{"compound": "non-crystalline In-Ga oxide of metal composition In:Ga = 1:5", "system": "random O atom, non-defective", "method": "r2SCAN with half a core hole", "remark": "such values missed their lab check; a learned potential made the glass", "spectral center of mass of the oxygen K-edge XAS within 528–548 eV, after 1 eV broadening and alignment to the measured ZnO peak, mean over 64 sites [eV]": 539.27, "O K-edge absorption centroid (528–548 eV, 1 eV broadening, calibrated to the measured ZnO peak, minimum over 64 sites) [eV]": 538.74, "normalized first moment of the O K-edge XAS over 528–548 eV (1 eV broadening, energy axis aligned to the experimental ZnO peak, highest of 64 sites) [eV]": 540.20, "O K-edge centroid scatter (1σ, 64 sites) [eV]": 0.29, "centroid of the O K-edge X-ray absorption spectrum between 528 and 548 eV, broadened by 1 eV, aligned to the experimental peak of ZnO and averaged over the 37 sites where O is coordinated by 3 Ga [eV]": 539.41, "mean O K-edge absorption centroid energy of the 21 O atoms bonded to 1 In and 2 Ga (window 528–548 eV, broadening 1 eV, energy scale calibrated to the measured peak of ZnO) [eV]": 539.10}
{"compound": "am-In2O3", "system": "hydroxyl's O at interstitial H (charge +1)", "method": "LAK with a full core hole on r2SCAN geometries", "remark": "such values missed their lab check; a learned potential made the glass; some sites aren't minima in HSE06; some sites include a lasting rearrangement of the glass", "spectral center of mass of the oxygen K-edge XAS within 528–548 eV, after 1 eV broadening and alignment to the measured ZnO peak, mean over 29 sites [eV]": 539.17, "O K-edge absorption centroid (528–548 eV, 1 eV broadening, calibrated to the measured ZnO peak, minimum over 29 sites) [eV]": 538.38, "normalized first moment of the O K-edge XAS over 528–548 eV (1 eV broadening, energy axis aligned to the experimental ZnO peak, highest of 29 sites) [eV]": 539.88, "O K-edge centroid scatter (1σ, 29 sites) [eV]": 0.28, "centroid of the O K-edge X-ray absorption spectrum between 528 and 548 eV, broadened by 1 eV, aligned to the experimental peak of ZnO and averaged over the 6 sites where O is coordinated by 2 In [eV]": 539.10, "centroid of the O K-edge X-ray absorption spectrum between 528 and 548 eV, broadened by 1 eV, aligned to the experimental peak of ZnO and averaged over the 22 sites where O is coordinated by 3 In [eV]": 539.19}